Q: What does DFT-PBEsol give for HfAlNbN3 (P3m1)?
A: The D(E) averaged from about 0.4 eV below to about 0.4 eV above EF is 0.209 states/eV per atom.

Q: What does OFR2 give for Ge3Si2C (P3m1)?
A: The D(E) averaged from about 0.4 eV below to about 0.4 eV above EF is 0.127 states/eV per atom.

Task: estimate the DFT-HSE06 result for Ag3ZrSe4 (Amm2).
Answer: D(E) averaged from about 0.4 eV below to about 0.4 eV above EF 0.311 states/eV per atom

Task: estimate the DFT-PBEsol result for Hf2Zr5C3N4 (R3m) (at 12 GPa).
Answer: D(E) averaged from about 0.4 eV below to about 0.4 eV above EF 0.235 states/eV per atom

Task: estimate the DFT-HSE06 result for NiIrPt4Al8 (P2/m).
Answer: D(E) averaged from about 0.4 eV below to about 0.4 eV above EF 0.200 states/eV per atom

Task: estimate the DFT-HSE06 result for Zr2OsCo (R-3m) (-3% biaxial strain in the (110) plane) (remark: not the ground state).
Answer: D(E) averaged from about 0.4 eV below to about 0.4 eV above EF 0.396 states/eV per atom, highest spin magnetic moment among all atomic sites 1.846 Bohr magnetons, strain energy 32.48 meV/atom and mean biaxial stress (tension positive) -10.46 GPa

Task: estimate the DFT-PBEsol result for Zr2CrMnCo2 (Cmcm) (+3% biaxial strain in the (100) plane) (remark: doubtful).
Answer: D(E) averaged from about 0.4 eV below to about 0.4 eV above EF 1.251 states/eV per atom, spin polarization around the Fermi energy -8.06 %, highest spin magnetic moment among all atomic sites 1.802 Bohr magnetons, strain energy 25.73 meV/atom and mean biaxial stress (tension positive) 9.454 GPa

Task: estimate the LAK result for GeC2As4 (Pn-3m).
Answer: D(E) averaged from about 0.4 eV below to about 0.4 eV above EF 0.829 states/eV per atom

Q: What does WC give for Ag3AsO4 (P-43n) (-2% biaxial strain in the (001) plane)?
A: The D(E) averaged from about 0.4 eV below to about 0.4 eV above EF is 0.304 states/eV per atom.

Task: estimate the MS-PBEl result for Pd5Ge (C2/m).
Answer: D(E) averaged from about 0.4 eV below to about 0.4 eV above EF 0.752 states/eV per atom

Q: What does TM give for ZrAuSn (Pnma)?
A: The D(E) averaged from about 0.4 eV below to about 0.4 eV above EF is 0.444 states/eV per atom.

Task: estimate the DFT-r2SCAN result for GeSiC2 (P3m1).
Answer: D(E) averaged from about 0.4 eV below to about 0.4 eV above EF 0.148 states/eV per atom

Q: What does DFT-PBEsol give for MgPd2Zn (Fm-3m) (remark: doubtful: the k-mesh, or the interpolation on it, may be too coarse)?
A: The D(E) averaged from about 0.4 eV below to about 0.4 eV above EF is 0.338 states/eV per atom.

Task: estimate the DFT (LDA) result for SnZnO2 (P4mm).
Answer: D(E) averaged from about 0.4 eV below to about 0.4 eV above EF 0.149 states/eV per atom

Task: estimate the OFR2 result for NbS2 (P63/mmc) (-2% uniaxial strain along [11-20]).
Answer: D(E) averaged from about 0.4 eV below to about 0.4 eV above EF 0.582 states/eV per atom

Task: estimate the rev-vdW-DF2 result for VPt2S2Se4 (P3m1) (spins ferromagnetic).
Answer: D(E) averaged from about 0.4 eV below to about 0.4 eV above EF 0.393 states/eV per atom, spin polarization around the Fermi energy 59.72 % and highest spin magnetic moment among all atomic sites 1.347 Bohr magnetons

Q: What does BEEF-vdW give for CrV2CN2 (Fmmm) (+1% biaxial strain in the (001) plane)?
A: The D(E) averaged from about 0.4 eV below to about 0.4 eV above EF is 0.714 states/eV per atom and the highest spin magnetic moment among all atomic sites is 1.578 Bohr magnetons.

Task: estimate the DFT-PBEsol result for NiBi2O6 (P42/mnm) (spins ferromagnetic).
Answer: D(E) averaged from about 0.4 eV below to about 0.4 eV above EF 0.376 states/eV per atom, spin polarization around the Fermi energy 23.99 % and highest spin magnetic moment among all atomic sites 0.650 Bohr magnetons

Q: What does DFT-PBEsol give for Sr2NiO4 (I4/mmm) (spins alternating (001) planes)?
A: The D(E) averaged from about 0.4 eV below to about 0.4 eV above EF is 1.002 states/eV per atom, the highest spin magnetic moment among all atomic sites is 0.185 Bohr magnetons and the relative energy E_rel (FM-initialized state taken as zero) is -6.27 meV per Ni atom.

Q: What does DFT-PBEsol give for NbPt6Zn (P4/mmm)?
A: The D(E) averaged from about 0.4 eV below to about 0.4 eV above EF is 0.493 states/eV per atom.

Task: estimate the DFT-PBEsol result for K2Pd2CoS4 (Fmmm) (spins ferromagnetic).
Answer: D(E) averaged from about 0.4 eV below to about 0.4 eV above EF 0.278 states/eV per atom, spin polarization around the Fermi energy -79.01 % and highest spin magnetic moment among all atomic sites 0.915 Bohr magnetons

Q: What does DFT-PBEsol give for La2NiGa10 (I4/mmm) (+1% biaxial strain in the (100) plane)?
A: The D(E) averaged from about 0.4 eV below to about 0.4 eV above EF is 0.278 states/eV per atom and the mean biaxial stress (tension positive) is 1.020 GPa.

Task: estimate the rSCAN result for Ag3InSb2 (Cmcm).
Answer: D(E) averaged from about 0.4 eV below to about 0.4 eV above EF 0.380 states/eV per atom

Task: estimate the DFT-r2SCAN result for Y2ScZn6Al6 (Fmmm) (-1.2% uniaxial strain along [001]).
Answer: D(E) averaged from about 0.4 eV below to about 0.4 eV above EF 0.256 states/eV per atom, strain energy 1.261 meV/atom and uniaxial stress (tension positive) -1.940 GPa